Crystal; Space group; Case; Functional; Remark; Ionisation energy [eV]
orthorhombic MgCdO₂; Pmmn, no. 59; (010) surface plane, 9.0 Å film; MS0; -; 5.02
CdZnGe2O6; C2/c; (001) surface, 5.3 Å film; BEEF-vdW; -; 7.17
monoclinic CdHgZn₂Te₄; Cm, no. 8; (010) surface plane, 4.4 Å film; HSE12; -; 6.16
SnPtO4; Cmmm; (100) surface, 16.3 Å film; HSEsol; -; 8.11
BaCaSi; Pnma; (010) surface, 10.0 Å film; r²SCAN; -; 2.65
monoclinic YIrO₄; P2₁/c, no. 14; (001) surface plane, 3.6 Å film; r²SCAN; -; 5.20
tetragonal strontium lanthanum gallate; I4mm, no. 107; (100) surface plane, 3.8 Å film; HSE12; -; 5.73
trigonal GaBN₂; P3m1, no. 156; (11-20) surface plane, 5.7 Å film; AM05; -; 5.08
monoclinic HgTeSe₂; C2/m, no. 12; 2D sheet, 2 layers; LDA; -; 5.05
wolframite-type magnesium molybdate; -; (110) surface plane, 10.9 Å film; r2SCAN+rVV10; -; 7.59
monoclinic In₂GaAlTe₄; C2, no. 5; (100) surface plane, 17.6 Å film; WC; -; 4.84
rhombohedral GeHfO₃; R3m, no. 160; (11-20) surface plane, 11.5 Å film; rev-vdW-DF2; -; 5.75
rhombohedral RbAgF₂; R-3m, no. 166; (10-10) surface plane, 3.5 Å film; HSE; -; 5.85
trigonal Na₂Nb₂Se₃S; P3m1, no. 156; (11-20) surface plane, 5.2 Å film; GGA-PBEsol; -; 4.18
CdZn4SeTe4; Imm2; (100) surface, 8.6 Å film; HSEsol; -; 5.91
rhombohedral In₃Ga₂PSb₄; R3m, no. 160; (11-20) surface plane, 6.6 Å film; HSEsol; doubtful: this k-mesh is coarse for a metal; 5.13